Calculated properties

| formula | space group | system | theory | remark | result |
|---|---|---|---|---|---|
| H2I3O9Rb | P1 | substitutional calcium on the rubidium site, Wyckoff site 1a, x = 0.28, y = 0.63, z = 0.3 | HSE06 | - | transition level above valence band (+1/-1) 3.02 eV; transition level below conduction band (+1/-1) 1.83 eV |
| c-In2O3 | - | defect pair of substitutional molybdenum on the indium site and an indium vacancy | HSE06 | the host may rearrange around Mo_In–v_In(+3) | transition level above valence band (+3/0) 1.21 eV; transition level below conduction band (+3/0) 1.40 eV |